Computed values

Crystal; Space group; Case; Functional; Remark; Result
gas-phase abstraction Rh(acac)(cod) + H → Rh(CH3C(O)CHC(CH2)O)(cod) + H2; -; acac: acetylacetonate, cod: 1,5-cyclooctadiene; ωB97X-D3(BJ); -; "first reactant's reacting C–H bond length 1.10 angstrom; C–H Mayer bond order in the first reactant (reacting bond) 0.96; q(Rh) (Hirshfeld, reactant 1) 0.34 e; first-reactant Hirshfeld net charge on the reacting C -0.12 e"
2H-WS2; P63/mmc; Sb on W's site; DFT-HSE06; "a charge may not be stable; this method missed its lab check"; "(-/2-) defect level above the top of the valence band 1.53 eV; (-/2-) defect level below the bottom of the conduction band 0.06 eV"
cyclo[C(CH₂CH₃)CH₂CH₂CHCH](ads) on Ni(111); -; -; optB88-vdW//rev-vdW-DF2; the same calculation in rev-vdW-DF2 missed its lab check; formation energy with CH₄(g) and H₂(g) as reference states 5.06 eV
(La, Mo) co-doped monoclinic HfO₂ (P21/c) with 6.25% La and 3.12% Mo on the cation sites; -; stress-free, one quasi-random Hf29La2MoO64 cell; r2SCAN+rVV10; not checked against measurements; mean electronic dielectric constant 4.72
3C-silicon carbide; -; In_Si, charge -1, no free-carrier scattering, 1e20 defects/cm³; PBEsol (partly with r2SCAN force constants) + T-matrix and Boltzmann transport; "the same calculation in r2SCAN missed its lab check on dopants that give free carriers; the defect's scattering is probably a little low; may not be converged in the phonon mesh; from a small supercell, whose images affect the defect strongly"; "lattice thermal conductivity at 300 K with a boundary scattering length of 20 nm 30.3 W/m·K; lattice thermal conductivity at 300 K with a boundary scattering length of 100 nm 67.1 W/m·K; lattice thermal conductivity at 300 K with a boundary scattering length of 1000 nm 106 W/m·K"
gaseous MnMe(CO)⁻; -; quartet, anion of: carbonyl(methyl)manganese; PBE0-D3(BJ)//ωB97X-D3(BJ); -; E(sextet) − E(quartet) 0.19 eV
interstitial O in amorphous In-Zn oxide (In:Zn = 1:3); -; at a site where it rests at charge 0 as a peroxide ion, with O bonded to Zn at 2.07 Å, In at 2.28 Å, In at 2.41 Å, and O bonded to Zn at 2.05 Å, Zn at 2.10 Å, In at 2.22 Å, Fermi level at the conduction band minimum, against ½O2; DFT-HSE06; "a learned potential made the glass; not checked against measurements, and a related check on crystals missed; one site in one model; includes a lasting rearrangement of the glass"; charged-state formation energy (q = 0) 0.82 eV
amorphous InGaZnO4; -; "Ga atom (bonded to 5 O; to 6 O without the defect; 2.54 Å from the defect) at an O vacancy (charge +2; the missing O was bonded to 1 In, 2 Ga and 1 Zn; nearest metals Ga at 2.3 Å, In at 2.4 Å, Ga at 2.5 Å, Ga at 2.8 Å and Zn at 2.9 Å)"; HSE06 on r2SCAN geometries; "such values missed their lab check; a learned potential made the glass"; ⁷¹Ga quadrupolar coupling constant C_Q 13.4 MHz
the gas-phase reaction Al(OtBu)3 + NH3 → Al(NH2)(OtBu)2 + tBuOH; -; -; r2SCAN-D4//PBE0-D3(BJ); not checked against measurements; ΔrH(298 K) 51.3 kJ/mol
gaseous TiCl2(OH)⁻; -; triplet, anion of: dichloro(hydroxo)titanium; ωB97X-D3(BJ); a structure keeps a stray imaginary mode; "zero-point vibrational energy (ZPVE) 0.354 eV; largest harmonic wavenumber 4037 1/cm"
TiN(100) (clean surface); -; reaction MoO2Cl2 → MoO2Cl* + Cl*, 1.16 nm² cell; r2SCAN+rVV10; this method missed its lab check on barriers; "reaction barrier from the adsorbed state 0.91 eV; transition-state level, with the zero of energy at the separated reactants -3.95 eV"
amorphous Si₂N₂O with surface coverages of 1.7 nm⁻² for NH₂, 3.4 nm⁻² for OH and 3.4 nm⁻² for NH; -; butanethiol adsorbed, 1.18 nm² cell, gas at 10 Pa; transition-state theory on ωB97M-V//r2SCAN+rVV10; "not checked against measurements; one patch of a glass that a learned potential made; the slab has a lower form"; log10 θ_mol,eq (fractional, non-reactive) at 250 °C -6.7
a single Mo adatom on Mo(110); -; -; RPBE; the same calculation in r2SCAN+rVV10 missed its lab check on metal adatoms; E_b of the adatom relative to the free atom (negative = bound) -4.673 eV
clean (111) surface of copper; -; reaction Si(nBu)(OH)3 → Si(nBu)(OH)2* + OH* (Si(nBu)(OH)3 = butyltrihydroxysilane), 0.88 nm² cell, gas at 10 Pa; transition-state theory on r2SCAN+rVV10; "this method missed its lab check on sticking probabilities; crowded by its periodic images; the product can fall back, so it assumes a further step that takes 1 s; with estimated vibrations"; "lg(r_net / s⁻¹) per site, competing pathways excluded, T = 150 °C -10.6; lg(r_net / s⁻¹) per site, competing pathways excluded, T = 250 °C -11.4; lg(r_net / s⁻¹) per site, competing pathways excluded, T = 350 °C -12.0; lg(r_net / s⁻¹) per site, competing pathways excluded, T = 450 °C -12.4"
BaAuSn₃; No. 107; r2SCAN structure; r2SCAN + Boltzmann transport with a constant mean free path; "this method missed its lab check; so anisotropic that a polycrystal's value can lie far from the mean"; "ordinary low-field Hall coefficient R_H for B ∥ a at 295 K (negative for electrons) 13.6 ×10⁻¹⁰ m³/C; ordinary weak-field Hall coefficient at 295 K with the field along the c axis (negative for electron-like carriers) 7.58 ×10⁻¹⁰ m³/C; 295 K ordinary Hall coeff. (low field, avg. over directions, − for electrons, + for holes) 11.6 ×10⁻¹⁰ m³/C"
β-silicon nitride; -; nearest-neighbor Hᵢ–Hᵢ pair, in its lowest form at each charge; DFT-HSE06; "the pair may not be bound; not checked against measurements"; "ΔE_form at ε_vol = -1.5% (hydrostatic), q = +2, E_F at VBM 111 meV; ΔE_form at ε_vol = +1.5% (hydrostatic), q = +2, E_F at VBM -113 meV; strain-induced shift in formation energy under -2% in-plane biaxial strain on (001), q = +2, E_F = E_VBM 303 meV; strain-induced shift in formation energy under +2% in-plane biaxial strain on (001), q = +2, E_F = E_VBM -356 meV; E_form(ε = -1%) − E_form(ε = 0), uniaxial σ ∥ [100], q = +2, E_F = E_V, lowest-energy orientation 50 meV; E_form(ε = +1%) − E_form(ε = 0), uniaxial σ ∥ [100], q = +2, E_F = E_V, lowest-energy orientation -47 meV"
isolated system of one neutral helium atom and one neutral iodine atom; -; lowest electronic state found; scalar-relativistic r2SCAN; -; "energy of the HOMO with the atoms 1.4 Å apart -4.23 eV; energy of the HOMO with the atoms 1.5 Å apart -4.88 eV; energy of the HOMO with the atoms 1.6 Å apart -5.51 eV; energy of the HOMO with the atoms 1.8 Å apart -6.57 eV; energy of the HOMO with the atoms 2 Å apart -6.87 eV; energy of the HOMO with the atoms 2.2 Å apart -6.89 eV"
solution reaction H₂O₂ + Si(OH)₃(OSi(OH)₃) → Si(OH)₃(OOH) + Si(OH)₄ (solvent: water); -; undissociated molecules at 1 mol/L in pure water, no explicit solvent; LC-ωPBE-D3(BJ)/SMD//B3LYP-D4; checked against only a few measurements; Gibbs free energy change for the reaction at 25 °C 28.0 kJ/mol
gas-phase electron-impact dissociative ionization e + PtCl(CO)₂ → PtCl(CO)⁺ + CO + 2e; -; -; ωB97M-V//ωB97X-D3(BJ); not checked against measurements; E_th (thermochemical, 0 K) 10.70 eV
tetragonal-phase (P4mm) KNbO₃(001) with LaO-terminated LaNiO₃(001) top and bottom contacts shorted together; -; 17 cation planes thick, ending in NbO2, cubic perovskite LaNiO3 strained to fit the film, abrupt single-domain model, at the interface that the polarization points away from; r2SCAN+rVV10; not checked against measurements; "areal density of contacts between niobium in the film and oxygen in the electrode 6.3 per nm²; shortest distance from a film niobium atom to an electrode oxygen atom 2.01 angstrom; interatomic distance averaged over Nb(film)···O(electrode) contacts 2.01 angstrom; areal density of contacts between oxygen in the film and lanthanum in the electrode 25.4 per nm²; shortest distance from a film oxygen atom to an electrode lanthanum atom 2.87 angstrom; interatomic distance averaged over O(film)···La(electrode) contacts 2.87 angstrom"
Mo/Ti/Mo structure with (110)-oriented bcc Mo on both sides of 7 monolayers of (0001)-oriented hcp Ti; -; listed from the bottom up, matched at 15:14:15 surface cells, strained by up to 0.9%, close-packed rows parallel; r2SCAN + Landauer transport; "this method missed its lab check on sharp joins of pure metals; an idealized interface"; "areal resistance 3.77 fΩ m²; mean electron reflectance 81.3 %; Landauer G/A 0.2154 ×10¹⁵ S/m²"
rutile GeO2; P42/mnm; interstitial P; DD-RSH-CAM; -; "d_min(P–O), q = +5 1.51 angstrom; d_min(P–O), q = +3 1.57 angstrom; d_min(P–O), q = +1 1.72 angstrom; d_min(P–O), q = -1 1.57 angstrom"
gaseous CH3CCC(CH3)O; -; -; PBE0-D3(BJ); -; "dipole moment μ 3.87 D; highest occupied molecular orbital energy -7.55 eV; calculated frontier orbital energy gap 6.15 eV; zero-point energy (ZPE) 246.3 kJ/mol; S_m° (T = 298 K) 354 J/(mol K)"
dehydrated amorphous SiO₂ with strained, exposed Si sites and 1.4 free OH/nm²; -; "C atom (bonded to 3 H and C; one of 4 alike) of intact adsorbed Hf(NEtMe)4, coverage 0.69 per nm²"; HSE06 ΔSCF on r2SCAN+rVV10 geometries; "not checked against measurements; one small patch, and a learned potential made the glass; the surface is metastable, as it has a lower form; at best metastable, as a reacted form is lower"; C 1s binding energy shift relative to C bonded to 3 H and one C in gas-phase Hf(NEtMe)4 0.11 eV
H-adsorbed Ge(100) (θ = 9.4 H/nm², clean starting surface: p(2×2), buckled dimers); -; removal of one surface atom as GeH4(g), 1.28 nm² cell; rev-vdW-DF2//r2SCAN+rVV10; "not checked against measurements; a rebuilt layer, which a real surface needn't reach; an upper bound"; E_removal (easiest site found, any ligands from the surface) 2.95 eV
TaNiP₂; No. 62; r2SCAN structure, axes b < a < c; LAK; -; "ρλ along the a axis at constant λ 21.2 ×10⁻¹⁶ Ω m²; ρ₀λ product along b (constant mean free path approximation) 24.4 ×10⁻¹⁶ Ω m²; ρ₀λ product along c (constant mean free path approximation) 36.2 ×10⁻¹⁶ Ω m²; ρ_0λ from the directionally averaged conductivity in the constant-mean-free-path approximation 25.9 ×10⁻¹⁶ Ω m²"
rutile-phase TiO₂ containing 1 Be in place of Ti and 1 vacant O site per 16 formula units; -; lowest arrangement found, stress-free, space group P1, the ideal rutile cell's axes a ≤ b; PBEsol on r2SCAN+rVV10 geometries; "not checked against measurements; the rutile cell is partly reconstructed; the rutile cell can't hold a distortion that may lower it"; "a-axis Born effective charge averaged over the O atoms -2.82 e; average O Born charge Z* parallel to b -2.85 e; average Born effective charge of O along the c axis -3.47 e"
bare Pt(111); -; "Mo atom (in MoO2; bonded to 2 O, and to 4 Pt of the surface) of the adsorbed product of the step MoO2Cl* → MoO2* + Cl* (earlier: MoO2Cl2 dissociates at its bond to Cl), coverage 0.94 per nm²"; r2SCAN+rVV10; "the program warned about the relaxation's electronic state; the product may have lower forms"; "length of the shortest molybdenum–oxygen bond 1.69 angstrom; largest bond length d(Mo–O) 1.70 angstrom; shortest Mo(adsorbate)–Pt(surface) bond length 2.49 angstrom; length of the longest bond from molybdenum to surface platinum 3.18 angstrom; perpendicular height above the outermost heavy atom of the adsorbate-free substrate 2.1 angstrom"
amorphous indium gallium zinc oxide with an atomic ratio of In:Ga:Zn = 1:3:2; -; "Ga atom (bonded to 4 O; 3.62 Å from the defect) at interstitial H (charge +1; as a hydroxyl; nearest metals Ga at 2.5 Å, Ga at 2.6 Å, In at 2.9 Å, In at 3.3 Å and Zn at 3.5 Å)"; DFT-r2SCAN; "such values missed their lab check; a learned potential made the glass"; "⁷¹Ga quadrupolar coupling constant C_Q -14.8 MHz; asymmetry parameter of the nuclear quadrupole interaction 0.50"
a shorted capacitor of tetragonal (P4mm) BaTiO3 (001) between SrO-ended SrRuO3(001) electrodes; -; 17 cation planes thick, ending in TiO2, at -2.2% biaxial strain, cubic perovskite SrRuO3 strained to fit the film, abrupt single-domain model; LDA on r2SCAN+rVV10 geometries; "the same calculation in HSE06 missed its lab check; sensitive to spin; a band edge is near the Fermi level in r2SCAN+rVV10, so carriers may spill into the film"; "electron SBH at the interface on the tail side of the polarization vector 1.00 eV; electron barrier height for polarization directed toward the interface -0.13 eV; hole injection barrier at the electrode from which the polarization points away 0.79 eV; φ_Bp at the interface where P points from the film into the electrode 1.93 eV"
alpha-Ga2O3; R-3c; Zr on Ga's site, charge +1, no free-carrier scattering, 1e20 defects/cm³, averaged over directions; HSE06 (partly with r2SCAN force constants) + T-matrix and Boltzmann transport; "the same calculation in r2SCAN missed its lab check on dopants that give free carriers; the defect's scattering is probably a little low"; "lattice thermal conductivity at 300 K with a boundary scattering length of 20 nm 5.40 W/m·K; lattice thermal conductivity at 300 K with a boundary scattering length of 100 nm 8.10 W/m·K; lattice thermal conductivity at 300 K with a boundary scattering length of 1000 nm 11.7 W/m·K"
cassiterite (stannic oxide); -; Fe_Sn, charge -1, spin 5/2, about D2h symmetry, nucleus: Sn with 6 O at 2.06 to 2.07 Å, 5.86 Å from the atom with the most spin, mean of 4 alike; PBEsol on HSE06 geometries; the isotropic part lacks core polarization; "isotropic ¹¹⁹Sn hyperfine coupling constant A_iso -0.83 MHz; ¹¹⁹Sn dipolar hyperfine coupling T (A∥ = a_iso + 2T) -0.14 MHz"